Simulation summary

When K2Au2GeSe4(001) surface (space group Fddd) (11.8 Å thick film) is calculated with r2SCAN (remark: doubtful: it includes the strain energy of another functional's geometry), the γ_surf is 0.18 J m⁻².
When a 2D form of Ti2Cl3Br3 (space group R3) (1-layer slab) is calculated with optB88-vdW (remark: doubtful), the work function φ is 5.36 eV.
We ran HSE06@PBE on the (110) surface of zinc-blende GaN (space group F-43m) (4.8 Å film) and found that its calculated band-gap energy is 2.28 eV. In experiments on bulk GaN (zincblende, F-43m), the band gap is 3.3 eV (0 K).
We ran PBE on a neutral O vacancy (next to 2 Ga and 1 Sc) in ScGa3O6 (space group Cm) (30-atom cell) and found that its mean outward relaxation of the nearest neighbours around the defect is -0.056 Å and its largest displacement magnitude among host-lattice atoms is 0.569 Å.
We ran revTPSS on the (100) surface of InAl2PAs2 (space group I-4m2) (10.1 Å film) and found that its electron affinity (EA) is 4.54 eV.
We ran HSE06 on HgZnSe2 (space group P6_3mc) and found that its calculated minimum direct energy gap is 0.843 eV.
We ran PBEsol on BaSrHfTiO6 (space group F-43m) and found that its average volume per atom is 13.2 Å³ per atom.
When Y4Ti3SnO14 (space group R-3m) is calculated with r2SCAN, the formation energy from the elements is -3.50 eV/atom.
When a (001)-oriented slab of GdN (roughly 12 angstroms thick) is calculated with LDA, the work function φ is 3.12 eV.
We ran LDA on BiVN2F2(010) surface (space group Cmmm) (7.5 Å thick film) and found that its work function φ is 5.81 eV.
When the (11-20) surface of InF3 (space group R-3c) (13.5 Å film) is calculated with r2SCAN+D4, the calculated minimum direct energy gap is 3.636 eV. When bulk InF3 (R-3c) is measured, the band gap is 8.2 eV.
When the (001) facet of stishovite (SiO2) (6.7 Å thick film) is calculated with r2SCAN, the VBM depth below vacuum is 7.17 eV. As measured, SiO2 (amorphous) has an ionisation energy of 9.4 eV.
We ran r2SCAN on B19 TiAu(110) surface (7.3 Å thick film) (remark: doubtful: it includes the strain energy of another functional's geometry) and found that its γ_surf is 1.65 J m⁻².
We ran LDA on BiSb3Te6 (space group Cm) (remark: doubtful) and found that its density of states within about 0.2 eV of the Fermi energy is 0.057 states/eV per atom.
We ran r2SCAN0 on a neutral oxygen vacancy (VO) (next to 5 Mg and 1 Zn) in Mg5ZnO6 (space group C2/m) (periodic cell with 36 atoms) and found that its calculated largest E_g near the Fermi energy is 4.813 eV and its calculated energy separation between the highest filled and lowest empty states is 4.813 eV.
When aluminum replacing silicon (AlSi) (next to 2 C) in Si4C3Ge (space group Pmm2) (1/16 substitution) is calculated with PET-MAD-S 1.6 (machine-learned potential), the substitution energy is -0.92 eV.
When Au2Ag(11-20) surface (space group P-3m1) (7.2 Å thick film) is calculated with PET-MAD-S 1.6 (machine-learned potential), the γ_surf is 1.11 J m⁻².
When a neutral Sn vacancy in SnSi2Ge3 (space group I-4m2) (30-atom cell, from the pure elements) is calculated with PBE (remark: doubtful: it includes the strain energy of another functional's geometry), the formation enthalpy is 0.76 eV.
We ran PBE+D3(BJ) on As2S3 (space group P2_1/c) and found that its calculated band-gap energy is 1.54 eV. Measurements on it find a band gap of 2.5 eV (monoclinic).
When a 2D form of InGaSe2 (space group P3m1) (1-layer slab) is calculated with r2SCAN+D4 (remark: doubtful), the VBM depth below vacuum is 6.30 eV.
When FeB-type LaSi(010) surface (space group Pnma) (5.9 Å thick film) is calculated with PBEsol, the γ_surf is 1.07 J m⁻².
We ran revPBE on a neutral In vacancy (next to 3 As and 1 Sb) in In3AsSb2 (space group P3m1) (24-atom cell) (remark: doubtful) and found that its density of states within about 0.4 eV of the Fermi energy is 0.380 states/eV per atom.
We ran PBEsol on bismuth replacing tellurium (BiTe) in Cd3ZnSe3Te (space group P3m1) (1/4 substitution) and found that its substitution energy is 1.80 eV.
When Sb4S3Se3 (space group P21/m) is calculated with PBE+D3(BJ), the directional harmonic mean hole mass ⟨1/m_h*⟩⁻¹ is 0.501 m_e.
We ran HSE06 on a neutral O vacancy (site 2 of 2) in Mg2ZnO3 (space group Immm) (under +1.5% of biaxial strain in the (001) plane ({110} on the underlying cubic axes), 30-atom cell) and found that its calculated largest E_g near the Fermi energy is 3.547 eV and its calculated energy separation between the highest filled and lowest empty states is 3.547 eV.
When NbVN2(11-20) surface (space group P3m1) (6.1 Å thick film) is calculated with WC, the electron affinity (EA) is 4.01 eV.
When Zr2S2SeTe (space group Pm) is calculated with PBE+D3(BJ), the G_Hill is 22.64 GPa and the Young's modulus E in the Hill approximation is 55.29 GPa.
When a 2D form of TaSSe (space group P2_1/m) (3-layer stack) is calculated with r2SCAN+D3(BJ), the density of states within about 0.2 eV of the Fermi energy is 0.457 states/eV per atom.
When NbWTi2O8(001) surface (space group Immm) (3.4 Å thick film) is calculated with r2SCAN, the work function φ is 4.89 eV.
We ran PBE on Bi substituting for Cd in Li2CdZnP2 (space group R3m) (25% Bi) (remark: doubtful) and found that its M_tot per cell is 0.097 μ_B and its largest atomic spin magnetic moment is 0.019 μ_B.
We ran SevenNet-l3i5 (machine-learned potential) on W substituting for Mo in ZrMoS4 (space group P-6m2) (1 in 4) (remark: doubtful: it includes the strain energy of another functional's geometry) and found that its substitution energy is 0.08 eV.
We ran LDA on a 2D form of ZrSn2S6 (space group C2/m) (2-layer stack) and found that its calculated minimum direct energy gap is 1.124 eV.